DFT results

Formula  Symmetry  Case  Method  Remark  Result
ordered Ga0.5In1.5O3  No. 6  -  MACE-MPA-0 (machine-learned potential)  -  mean atomic volume 13.0 Å³ per atom
Al3N2P  No. 156  -  PET-OMat-S (machine-learned potential)  -  polycrystalline shear modulus in the Voigt-Reuss-Hill approximation 71.53 GPa; polycrystalline Young's modulus (Hill) 181.1 GPa; C11 213.6 GPa; C12 71.25 GPa; C13 83.17 GPa; C33 265.8 GPa
ZnCd5O6  No. 157  -  SevenNet-l3i5 (machine-learned potential)  -  mean atomic volume 16.2 Å³ per atom
W3MoSi8  Cmmm  Fe substituting for W (site 1 of 2), 1 in 9  PBEsol  doubtful  energy of substitution 0.97 eV